Zn-Hf co-doped wurtzite AlN with 8.33% Zn and 8.33% Hf on the cation sites, (0001) layer under equibiaxial strain of -1%, one Al40Zn4Hf4N48 special quasi-random cell, domain-wall-free polarity inversion through the h-BN-like layered structure | PBEsol (remark: not checked against measurements) | barrier height for polarization switching 394.0 meV per formula unit | end-point energy difference of the switching path (final minus initial) at fixed dopant arrangement 2.9 meV per formula unit | ½ΔP on switching, c-axis component 130.1 μC cm⁻²
Mo5Si3 [I4/mcm], structure type W5Si3, tensile axis ∥ [001], other σ_ij = 0 | r²SCAN | lateral strain ε_lat normal to the plane containing the load axis and [100] at 1% longitudinal tensile strain -0.2 % | lateral strain ε_lat normal to the plane containing the load axis and [100] at 2.5% longitudinal tensile strain -0.6 % | lateral strain ε_lat normal to the plane containing the load axis and [100] at 5% longitudinal tensile strain -1.1 % | lateral strain ε_lat normal to the plane containing the load axis and [100] at 7.5% longitudinal tensile strain -1.6 %
EtOH adsorbed on fluorinated bixbyite In2O3(111), with 10.1 F per nm², adsorbed as the whole molecule, 0.56 per square nanometre | HSE06-D3//r²SCAN+rVV10 (remark: not checked against measurements; one of several forms of this termination; a bond of the surface opens) | E_ad (negative values indicate attraction to the surface) -1.48 eV
amorphous InGaO_x (In/Ga = 1/1), O atom (bonded to 1 In and 2 Ga; 2.83 Å from the defect) at an O vacancy holding two H (charge +2; as one H on metal and a hydroxyl; the missing O was bonded to 2 In and 2 Ga; nearest metals Ga at 2.0 Å, In at 2.3 Å, Ga at 2.3 Å, In at 3.0 Å and In at 3.3 Å) | HSE06 on r²SCAN geometries (remark: such values missed their lab check; a learned potential made the glass) | nuclear quadrupole coupling constant C_Q of ¹⁷O 4.93 MHz
amorphous GaZnO_x (Ga/Zn = 2/1), O atom (of a hydroxyl; neighbours Ga at 1.88 Å (which has 5 O), Zn at 2.09 Å (5 O); H at 0.966 Å; 0.97 Å from the defect) at interstitial H (charge -1; as a hydroxyl; nearest metals Ga at 2.4 Å, Zn at 2.7 Å, Ga at 2.7 Å, Ga at 3.0 Å and Zn at 3.1 Å) | r²SCAN (remark: not checked against measurements; a learned potential made the glass; metals trap two of the electrons; without the cell's charged background, about 0.2 eV higher per unit of positive charge; with the core hole its sign may differ) | ΔE_B(O 1s, initial state) with respect to the pristine-film O average 0.18 eV | initial-state chemical shift of the O 1s XPS binding energy from the same atom's defect-free value 0.71 eV
Ir (fcc) sigma-3 (112)[1-10] symmetric tilt grain boundary containing Sn, solute concentration at the boundary of 1 atom/0.72 nm² | r²SCAN (remark: not checked against measurements) | solute segregation energy at the as-cleaved fracture surface, no redistribution to more stable sites, relative to a substitutional site in bulk Ir (negative means attraction to the surface) -2.82 eV
non-crystalline In–Ga–Zn oxide with [In]:[Ga]:[Zn] = 2:3:1, Ga atom (bonded to 4 O at 1.80 to 1.94 Å), quenched, defect-free, sample ID 5 | r²SCAN with semicore states (remark: such values missed their lab check; a learned potential made the glass) | quadrupole interaction constant C_Q of the ⁷¹Ga nucleus 28.1 MHz
reaction Ni(CH2CHCH2)Cp(g) + 7/2 AlH3(N(CH3)3)(g) → NiAl3(s) + 1/2 AlCp(g) + 1/2 CpH(g) + 7/2 N(CH3)3(g) + C2H4(g) + 7/2 H2(g) + CH4(g) | CCSD(T) with measured sublimation enthalpies and rev-vdW-DF2's formation energy of the solid | ΔH_rxn(298 K) -1.83 eV
Ti at the coincidence interface of Ir(111) with Ti(0001), solute coverage 1 atom per 1.02 nm², 16:13 coincidence cell, 13.9° rotation, Ti strained 2.7% and 2.7% | r²SCAN (remark: not checked against measurements; an idealized interface, with no sites tried inside the Ti; the interface's composition is only metastable) | solute segregation energy to the lowest-energy site from a substitutional site in bulk Ir (negative if bound) 0.20 eV
freestanding (110)-oriented rutile TiO2 (P42/mnm) film 6 cation layers thick, p(2×1), clean surfaces, 1 Ce on Ti sites per 38 Å², dopants one cation layer below the surface | PBEsol on r²SCAN+rVV10 geometries (remark: the same calculation in r2SCAN+rVV10 missed its lab check) | segregation energy per Ce atom from the film center, negative if favored -0.065 eV per Ce
gas-phase silylation Ni(dmap)2 + SiH2Cl2 → Ni(SiHCl2)(dmap) + Hdmap, Hdmap: 1-dimethylamino-2-propanol, dmap: 1-dimethylamino-2-propoxide | PW6B95-D3(BJ)//ωB97X-D3(BJ) (remark: not checked against measurements; the saddle lies below the separated products; spin-contaminated; part of the path wasn't followed, so the barrier may be higher) | singlet TS enthalpy relative to isolated reactants (T = 298 K) 67.1 kJ mol⁻¹
β-Si3N4(0001) passivated by 6.0 NH2 and 6.0 NH per nm², etch step (*N)2Si(OH)2 + H3PO4(g) → (*N)Si(OH)2(OPO(OH)2)···*NH (H3PO4 adding across the Si-N back bond; once the site has reacted with 1 H2O; the site also has a dative bond to *NH2), cell area 1.50 nm² | ωB97M-V//r²SCAN+rVV10 (remark: r2SCAN+rVV10 missed its lab check on barriers; a higher saddle may lie on the way) | activation energy from the adsorbed state 0.90 eV | transition-state energy vs. reactants at infinite separation -0.57 eV | reverse barrier from an intermediate 0.48 eV | effective barrier, defined as the largest rise from any state to a later state 0.90 eV
O2Zr [P4_2/nmc], cleavage fracture on (101) planes, tetragonal polymorph, symmetric O termination, cut between layers 1.17 Å apart | r²SCAN | decohesion energy without relaxation at a separation of 1.05 Å beyond the equilibrium interplanar spacing 1.967 J m⁻² | decohesion energy without relaxation at a separation of 1.4 Å beyond the equilibrium interplanar spacing 2.307 J m⁻² | decohesion energy without relaxation at a separation of 1.9 Å beyond the equilibrium interplanar spacing 2.559 J m⁻² | decohesion energy without relaxation at a separation of 2.6 Å beyond the equilibrium interplanar spacing 2.701 J m⁻² | decohesion energy without relaxation at a separation of 3.6 Å beyond the equilibrium interplanar spacing 2.757 J m⁻² | unrelaxed W_sep at large separation 2.770 J m⁻²
amorphous HfO2 with 6.7 OH per nm², recoil ejection of Hf(OH) from the surface, 14.71 eV recoil of Hf(OH) as a whole along the outward surface normal, 6 Hf-O bonds to the surface, Hf 2.22 Å below the highest atom, 1.19 nm² cell, 0 K, single trajectory, departing fragment = kicked atoms plus any ligands still attached, minus any atoms that broke away | r²SCAN molecular dynamics (remark: may be off, as the trajectory didn't conserve energy well; a learned potential made the glass) | elevation gain of the departing fragment at 146.52 fs 3.51 Å | elevation gain of the departing fragment at 181.93 fs 4.00 Å | elevation gain of the departing fragment at 214.24 fs 4.51 Å | elevation gain of the departing fragment at 248.78 fs 5.02 Å
zinc-blende GaP [F-43m], O on P's site next to Si on Ga's site, charge 0, Cs symmetry, local vibrational mode: the highest of 6, shared by the defect's Si and O | r²SCAN | fractional contribution of the defect's oxygen atom to the kinetic energy of the mode 0.66 | fractional contribution of the defect's silicon atom to the kinetic energy of the mode 0.34 | angular deviation from ⟨110⟩ of the motion of the oxygen atom in the defect 15 degrees
H3PO4-mediated Zr–O bond scission in the ZrO2 model cluster Zr(OH)3-OZr(OH)3 in water, 1 M etchant, 4 more waters treated explicitly, bond from the metal to the incoming group forms first | ωB97M-V/SMD//B3LYP-D4 (remark: this method missed its lab check; in ωB97M-V/SMD it lies below a neighboring minimum, so is no barrier from that side; includes the metal's uptake of water; the metal may hold too few waters; forms with a further bridge, which can be much lower, were left out) | G(TS2) − G(separated reactants) for H transfer at 25 °C -108.8 kJ mol⁻¹